Crystal & System & Theory & Remark & Result \\
\hline
atomic O on the Si-terminated hexagonal MoSi2(10-11) surface & 1.4 O atoms per nm², energetically preferred site & RPBE on rescaled rev-vdW-DF2 geometries & the same calculation in rev-vdW-DF2 missed its lab check on pure metals & adsorption energy (O taken from gaseous H2O minus H2, negative if exothermic) -0.76 eV \\
gallium nitride & $\mathrm{F_{i}}$–$\mathrm{Mn_{Ga}}$ pair, charge +1, spin 1, about Cs symmetry, nucleus: N with 1 Mn at 1.91 Å and 3 Ga at 1.94 to 2.06 Å, 1.91 Å from the atom with the most spin & r2SCAN on HSE06 geometries & may be spin-contaminated & quadrupole coupling eQVzz/h of ¹⁴N 1.92 MHz; net spin on the atom (in its Voronoi cell) -0.105 electrons \\
β-gallium oxide & $\mathrm{Si_{Ga}}$–$\mathrm{Mg_{Ga}}$ pair, charge +1, spin 1/2, on the Ga site with 4 O at a mean 1.84 Å and the Ga site with 6 O at a mean 2.00 Å, about C1 symmetry, nucleus: Ga with 6 O at 1.94 to 2.09 Å, 2.09 Å from the atom with the most spin & HSE06 & - & quadrupole coupling eQVzz/h of ⁶⁹Ga 19.8 MHz; field-gradient asymmetry η 0.12; net spin on the atom (in its Voronoi cell) -0.006 electrons; net s spin on the atom (in its PAW sphere) -0.003 electrons; net p spin on the atom (in its PAW sphere) -0.005 electrons \\
otherwise hydrogen-saturated 2×1 silicon (001) surface & band of the symmetric B-H stretch of BH2 bonded to two Si (one mode per cell) at the reacting site after the step BH3(g) → BH2* + H* (at neighbouring atoms of two dimers in one row (bare Si and bare Si)), A$_{cell}$ = 2.4 nm² & PBEsol & not checked against measurements; the product may have lower forms & infrared intensity (per cell, field normal to the surface) 2.2 km/mol \\